DFT results

Crystal & Space group & Theory & Heat of formation [eV atom⁻¹] \\
\hline
C1 Pb1 Si1 Sn1 & R3m & rVV10 & 0.2 \\